SbS2 in C2/m | HSE06+D3 | computed direct gap E_g,dir 2.250 eV
MgOsO4 in Cmmm | DFT (PBEsol) (remark: doubtful: the gap is so narrow that the bands may be crossed or inverted) | computed direct gap E_g,dir 0.129 eV
Sr₂MgSb₂(010) surface in #36, 8.8 Å film | HSE06 hybrid DFT | computed direct gap E_g,dir 1.371 eV
CaCdPH in P63mc, (11-20) surface, 8.4 Å film | HISS | computed direct gap E_g,dir 2.718 eV
CaLaAgTe3 in P21/m, (010) surface, 6.5 Å film | TASK | computed direct gap E_g,dir 1.496 eV
Cd₂HgSSe₂(100) surface in #36, 12.8 Å film | HISS+SOC | computed direct gap E_g,dir 2.098 eV
K₅AuI₄(110) surface in #139, 13.9 Å film | r2SCAN meta-GGA | computed direct gap E_g,dir 3.587 eV
CsHgTlCl6 in P312 | N12-SX | computed direct gap E_g,dir 3.257 eV
ordered PtSe₁.₅Te₀.₅ in #12, 2D sheet, 1 layer | DFT-LDA | computed direct gap E_g,dir 0.890 eV
B₂NP(100) surface in #31, 7.2 Å film | HSE06 hybrid DFT | computed direct gap E_g,dir 2.907 eV
NaPbIrH6 in F-43m | DFT-LDA | computed direct gap E_g,dir 1.788 eV
BaI₄ in #2 | HSE06 hybrid DFT | computed direct gap E_g,dir 2.386 eV
MgY2F8 in C2/m, (010) surface, 10.5 Å film | r2SCAN meta-GGA | computed direct gap E_g,dir 6.992 eV
Ag₂PbBr₄(010) surface in #12, 11.2 Å film | HSE06 hybrid DFT | computed direct gap E_g,dir 2.943 eV
CdZn₂Te₃(010) surface in #44, 13.2 Å film | HSE06 hybrid DFT | computed direct gap E_g,dir 2.242 eV
Cu₂InAlS₂Se₂(100) surface in #5, 8.3 Å film | HSE06 hybrid DFT | computed direct gap E_g,dir 2.244 eV